Computed values

Compound & Symmetry & Theory & Shear modulus [GPa] & Young's modulus [GPa] \\
\hline
TaGaZn$_{2}$N$_{4}$ & Pmn2$_{1}$, orthorhombic & r2SCAN & 72 & 191 \\